First-principles data

* Ni4AuZn3 [Pmma, orthorhombic]: r²SCAN first-neighbor distance r(Ni–Zn) 2.46 angstrom, first-neighbor distance r(Ni–Au) 2.58 angstrom
* BaAg2SiSe4 [I222, orthorhombic]: r2SCAN+rVV10 electron effective mass 0.23 m_0